Simulation summary

monoclinic hafnium dioxide (space group #14), Al-Ta pair (Al_Hf–Ta_Hf), charge +1, spin 1/2, about C1 symmetry, nucleus: Hf with 7 O at 2.03 to 2.28 Å, 2.28 Å from the atom with the most spin; HSE06 (remark: a lower, rearranged state exists; the isotropic part lacks core polarization); isotropic hyperfine coupling constant of ¹⁷⁷Hf: -14.6 MHz; ¹⁷⁷Hf anisotropic hyperfine parameter b (A∥ = a + 2b): -0.76 MHz